Simulation summary

Cu self-diffusion along the Σ17 (410)[001] symmetric tilt grain boundary in fcc Cu by GGA-PBEsol (remark: the same calculation in r2SCAN missed its lab check) -> Cu vacancy migration energy along [001] 0.40 eV, Cu vacancy migration energy along [1$\bar{4}$0] 0.70 eV, copper self-interstitial migration barrier, [001] direction 0.15 eV